First-principles data

CdZnZr4S [P-1, triclinic] | HSE06 | calculated electronic band gap: 0.0 eV
Zr3S4Te2 [P3m1, trigonal], at 4.5 GPa | vdW-DF2 | calculated electronic band gap: 0.0 eV
C6I2N4S2 [P21/c, monoclinic], at 6 GPa | HSE06+D3(BJ) | calculated electronic band gap: 0.8 eV
ordered Nb2W2.5Mo0.5 [P4/mmm, tetragonal] | TM | calculated electronic band gap: 0.0 eV